Computed values

Calculations on Si on Zr's site next to Ta on Zr's site in monoclinic ZrO2 in P21/c (in its lowest form at each charge) with HSE (remark: not checked against measurements) yield a lowest principal elastic dipole moment at charge +1 and EF = Ev (positive sign: defect expands the lattice) of -21.2 eV, an intermediate principal value of the elastic dipole tensor (positive = expansive) for charge state +1, Fermi level at the VBM of -3.7 eV and a most positive principal value of the elastic dipole tensor for charge state +1, Fermi level pinned at the VBM (positive for an expansive defect) of -0.6 eV.
Calculations on the point defect B_P in AlGa3P4 in P-43m (ordered alloy) with HSE yield a free-to-bound emission linewidth at room temperature (electron capture in charge state -1) of 0.31 eV.
Calculations on the reaction Ni(CO)4* → Ni(CO)3* + CO* on Ni-terminated δ-Ni2Si(100) (axes b < a < c) precovered with 13.4 Si per nm² (A = 1.05 nm²) with harmonic transition-state theory on r²SCAN+rVV10//rev-vdW-DF2 (remark: the same calculation in rev-vdW-DF2 missed its lab check on clean surfaces' barriers; may be too fast, as any rise to the separated fragments isn't counted) yield a log10 of the reactive sticking coefficient at 300 °C of 0.0.
With rev-vdW-DF2, we obtain for the reaction WO2F2* → WO2F* + F* on Si-terminated tetragonal WSi2(112) precovered with 4.8 O per nm² (1.24 nm² cell) (remark: this method puts whole depositions too far uphill; the surface itself rearranges) a ΔE of reaction with adsorbates at infinite separation of -0.49 eV.
With harmonic transition-state theory on RPBE//rev-vdW-DF2, we obtain for the reaction SiH3N(CH3)2* → N(CH3)2* + SiH3* on Si-terminated tetragonal MoSi2(112) precovered with 3.6 (Cp) per nm² (A = 1.65 nm²) (remark: the layer rearranges into a higher form than its reference, and a lower one may exist; the search may have missed a lower arrangement of the layer; may be too fast, as any rise to the separated fragments isn't counted; the reactant is unbound in this method, so this means little) a base-10 logarithm of the forward reaction rate constant in s⁻¹ at 200 °C of -16.4, a base-10 logarithm of the forward reaction rate constant in s⁻¹ at 300 °C of -11.8 and a base-10 logarithm of the forward reaction rate constant in s⁻¹ at 400 °C of -8.5.
Calculations on a Cr adatom on Rh(111) with transition-state theory on RPBE with PBEsol's prefactor (remark: the same calculation in r2SCAN+rVV10 missed its lab check on barriers; functionals disagree on its spin; only a scale, as the barrier is under 3 kT) yield a surface-diffusion hop rate per path, lowest-barrier direction, 250 °C of 2.2e+11 s⁻¹ and a surface-diffusion hop rate per path, lowest-barrier direction, 400 °C of 3.8e+11 s⁻¹.
Calculations on Vac_O–Al_Si in zircon-type O4SiZr (lowest-energy configuration for each charge state) with HSE (remark: not checked against measurements) yield an Ω_rel for q = +2 with EF at the valence-band maximum of 5.6 Å^3 and a relaxation volume in charge state +2 with the Fermi level at the conduction band minimum of 14.5 Å^3.
With r²SCAN, we obtain for a CuInP2S6-type monolayer of AgGaP2S6 (in a form with no polar shift, on its own relaxed lattice) (remark: not checked against measurements; it has no polar well) a total-energy difference E_tot − E_tot(polar) of -0.02 meV per 10-atom cell.
With PBEsol on r²SCAN geometries, we obtain for solute Ru atoms in AlMo3 in Pm-3n (chemical potentials bounded by the elemental phases or spontaneous vacancy formation, competing compounds not considered) (remark: the same calculation in r2SCAN missed its lab check; this route is in doubt) an activation energy for Mo-vacancy-mediated diffusion at equilibrium under Mo-rich conditions, referenced to the most stable site of 6.38 eV and an equilibrium activation energy Q for diffusion via Mo vacancies in the Al-rich limit, measured from its lowest-energy site of 6.06 eV.
With r²SCAN on r²SCAN+rVV10 geometries, we obtain for the reaction B-N + HBr → B-Br + H-N of one molecule with one B-N bond in a-BN with sp² hybridization (a single typical 1.48 Å bond between the attacked B (bound to 3 N) and the leaving N (bound to 3 B, angles to the bond 105° and 108°)) (remark: the same calculation in r2SCAN+rVV10 missed its lab check on reaction energies; the glass is a bond-switching model) a reaction energy relative to the gas-phase molecule and the pristine glass (negative = exothermic) of 2.70 eV.
With HSE, we obtain for Ag on Zn's site in MgZn3Se4 in P-43m (an ordered alloy) a free-to-bound emission linewidth at room temperature (electron capture in charge state 0) of 0.28 eV.
Calculations on Si_i–Bi_Si in Si (charge 0, spin 1/2, about Cs symmetry, nucleus: Si with 4 Si at 2.35 to 2.43 Å, 3.24 Å from the atom with the most spin, mean of 2 alike) with PBEsol on HSE06 geometries yield a ∫(ρ↑ − ρ↓) dV over the atom's Voronoi cell of 0.028 electrons.
With r²SCAN, we obtain for an O atom (bonded to 1 In and 3 Zn; 2.02 Å from the defect) at an O vacancy (charge +2; the missing O was bonded to 2 In and 2 Zn; nearest metals Zn at 2.3 Å, Zn at 2.4 Å, In at 2.5 Å, In at 2.6 Å and Zn at 2.9 Å) in amorphous indium zinc oxide with an atomic In:Zn ratio of 1:3 (remark: such values missed their lab check; a learned potential made the glass) an oxygen-17 quadrupolar coupling C_Q of 1.81 MHz and an asymmetry parameter of the nuclear quadrupole interaction of 0.63.
Calculations on a single hafnium adatom on bare TiN(111) ending in Ti with r²SCAN+rVV10 (remark: this method missed its lab check on barriers; the search for paths was incomplete; a saddle lies slightly off the traced path; the program warned about an electronic state; the slab's magnetism may be an artefact) yield a hopping barrier along the easiest diffusion direction of 0.190 eV.
Calculations on a Zn atom (bonded to 4 O; 2.89 Å from the defect) at an O vacancy (charge 0; the missing O was bonded to 2 In and 2 Zn; nearest metals Zn at 1.5 Å, Zn at 1.6 Å, In at 2.3 Å, In at 2.6 Å and Zn at 2.9 Å) in amorphous indium zinc oxide with an atomic In:Zn ratio of 1:2 with r²SCAN (remark: not checked against measurements; a learned potential made the glass; with the core hole its sign may differ) yield an initial-state chemical shift of the Zn 1s binding energy from its mean in the defect-free film of 0.66 eV and a Zn 1s binding energy shift in the initial-state approximation, relative to the same atom without the defect of 0.12 eV.
Calculations on the aqueous cleavage of the Si-O bond of Si(OH)-O at a corner of the cube Si8O12, whose other corners bear H (a cluster model of SiO2) by water (helped by H3PO4) (associative attack at 1 molar etchant, with 3 more water molecules included explicitly) with ωB97M-V/C-PCM//B3LYP-D4 (remark: this method missed its lab check) yield a Gibbs free energy of association of the separated reactants into the reactant complex at 25 °C of 17.1 kJ/mol, a Gibbs free energy of the intermediate (adduct) relative to the separated reactants at 25 °C of 94.1 kJ/mol, a ΔG(TS2, Si–O cleavage + H transfer) vs. separated reactants at 25 °C of 95.5 kJ/mol and a ΔG of the product complex vs. separated reactants (25 °C) of 27.3 kJ/mol.
Calculations on an O atom (bonded to 2 Ga and 2 Zn at 1.88 to 2.26 Å) in amorphous Ga-Zn oxide (Ga:Zn = 2:1) (defect-free, quenched sample 4) with HSE06 on r²SCAN geometries (remark: such values missed their lab check; a learned potential made the glass) yield an oxygen-17 quadrupolar coupling C_Q of 2.03 MHz.
With HSE, we obtain for Vac_Al–Sc_Al in AlN (M_tot = 2 μ_B at q = -1, M_tot = 1 μ_B at q = -2) (remark: the carrier changes its orbital on the way; such barriers missed their lab check, and real ones can be far lower) a Marcus-theory energy barrier to electron capture, initial charge -1 of 2.16 eV and a Marcus barrier for hole capture in charge state -2 of 0.99 eV.
Calculations on the point defect Zn_Ti in antiferrodistortive O3SrTi (M_tot = 0 μ_B at q = 0, M_tot = 1 μ_B at q = -1) with HSE (remark: one charge is never the lowest (negative U); depends on the cell's size; may include a distortion of the host itself; from an extrapolated curve; such values missed their lab check) yield a relaxation energy in charge state 0, from the equilibrium geometry of charge state -1 of 3.11 eV and a relaxation energy in charge state -1, from the equilibrium geometry of charge state 0 of 4.10 eV.
With HISS + one-dimensional multiphonon theory with HSE06 coupling, we obtain for the point defect H_i in cuprite Cu2O (N↑ − N↓ equivalent to 1 μB at q = 0 and 0 μB at q = -1, higher-lying local minimum at q = -1) (remark: such values missed their lab check badly, and real capture can be far faster) a direct multiphonon electron capture cross-section at room temperature, charge state 0 of 6e-22 cm².
Calculations on Si_Hf–B_Si in zircon-type HfO4Si (charge 0, spin 1/2, about C1 symmetry, nucleus: B with 3 O at 1.38 to 1.39 Å, part of the defect, 3.07 Å from the atom with the most spin) with HSE (remark: a lower, rearranged state exists) yield a boron-11 quadrupole coupling constant (QCC) of 3.45 MHz, a nuclear quadrupole coupling asymmetry η of 0.12 and a ∫(ρ↑ − ρ↓) dV over the atom's Voronoi cell of 0.000 electrons.
With GGA-PBEsol, we obtain for the band of the antisymmetric C-H stretch of CH3 bonded to N (the higher in wavenumber of 2 such; 5 modes per cell) at the reacting site after the step O-H* + HfCp(NMe2)3 → O-Hf(NMe2)3* + CpH on hydroxylated (101) face of α-cristobalite SiO2 with 4.9 OH nm⁻² present as single silanols (simulation cell of 1.6 nm²) (remark: the product may have lower forms) a d_avg of the bonds involved in the stretching mode of 1.105 angstrom.
Calculations on the reaction B-O + H2 → B-H + H-O of one molecule with one B-O bond in BSG dielectric containing four boron atoms per 15 silicon atoms (represented by Si30B8O72) (a single 1.38 Å bond, picked for its low product energy, between the attacked B (bound to 3 O) and the leaving O (bound to 2 B, bond angle 130°)) with rev-vdW-DF2 on r²SCAN+rVV10 geometries (remark: not checked against measurements; the glass is a bond-switching model) yield a ΔE(free molecule + empty glass → pre-reaction complex) of -0.13 eV.
Calculations on the point defect N_O in HfO4Zr in Pc (O position, neighbour shell 2 Hf + 1 Zr averaging 2.11 Å, spin moment 1 μB at q = 0, 0 μB at q = -1, metastable at q = -1) with HSE (remark: one charge is never the lowest (negative U)) yield a (-/0) acceptor level above the valence band of 2.27 eV and a (-/0) acceptor level below the conduction band of 3.35 eV.
With optB88-vdW//rev-vdW-DF2, we obtain for the TiSi2(131) surface step SiClCH3(ad) → SiCH3(ad) + Cl(ad) (Strukturbericht C54, Si/Ti-terminated, cell edges a < b < c) (remark: the same calculation in rev-vdW-DF2 missed its lab check) an Ea from the adsorbed reactant of 0.03 eV.
Calculations on an O atom (bonded to C, and to Ga of the surface; accepting an H bond from O) of intact adsorbed acetylacetone (enol) on bare In0.5Ga0.5As(110) (coverage 0.69 per nm²) with HSE06 ΔSCF on r²SCAN+rVV10 geometries (remark: not checked against measurements; the alloy is an ordered stand-in; less sure, as electrons probably drifted into a level that the hole pulls down) yield an O 1s binding energy minus that of O bonded to C in gaseous acetylacetone of 0.20 eV.
With ωB97M-V//ωB97X-D3(BJ), we obtain for gaseous MgCp(iPr) (name: (cyclopentadienyl)(isopropyl)magnesium) a C 2p character of the vertically ionized orbital of 66 %, a H 1s character of the vertically ionized orbital of 16 %, a Mg 3s character of the vertically ionized orbital of 12 % and an RMS radius of the orbital vacated by vertical ionization of 1.7 angstrom.
Calculations on perovskite-type BaTiO3 co-doped on the Ba sublattice with 1 La and 1 Li per 8 formula units (zero-stress geometry in P4mm, lowest-energy atomic arrangement found, axes chosen so that apc ≤ bpc ≤ cpc) with GGA-PBEsol (remark: the same calculation in PBEsol on the r2SCAN+rVV10 structure missed its lab check) yield an a-axis high-frequency permittivity ε∞ of 6.31, a relative permittivity at optical frequencies for E ∥ b of 6.31 and a clamped-ion dielectric constant in the c direction of 5.60.
With LDA, we obtain for polar orthorhombic (Pca21) HfO2 with La on 6.25% of the cation sites and compensating vacancies on 1.56% of the O sites, with the dopants filling adjacent cation planes in turn, normal to the polar phase's c axis (stress-free, Hf30La2O63 cell) (remark: not checked against measurements) a direction-averaged optical permittivity of 5.16.
Calculations on antipolar o-Hf0.5Zr0.5O2 (Pbca) with 3.12% Ba cation substitution compensated by 1.56% vacancies on the O sublattice (lattice-matched to the polar phase's (001) plane under -2% biaxial strain, own minimum-energy orientation, cation disorder from a single Zr16Hf15BaO63 SQS) with r²SCAN (remark: not checked against measurements) yield an energy above the polar Pca2_1 film of -42.5 meV per formula unit.
With BEEF-vdW on rev-vdW-DF2 geometries, we obtain for an ordered monolayer of the sulfonic acid C10H5F17O3S (R-SO3H → RSO3* + H*, R = 1H,1H,2H,2H-perfluorodecyl, H* on a surface anion) on clean (001) surface of monoclinic HfO2 (grafting density 2.53 molecules/nm², 2 per simulation cell) (remark: this kind of calculation missed its lab check; such changes were mostly too negative; the surface may rebuild to a lower form; includes a rearrangement of the surface) a coating-induced vacuum level shift without band bending of -0.45 eV.
Calculations on Ni diffusion via vacancies in Au in Fm-3m (replacing gold, with a gold-site vacancy as its partner) with optB86b-vdW on r²SCAN geometries (remark: the same calculation in r2SCAN missed its lab check on differences between solutes) yield an activation energy for diffusion including vacancy formation, thermal equilibrium vacancies of 1.41 eV and an activation energy of diffusion at a fixed vacancy concentration of 0.80 eV.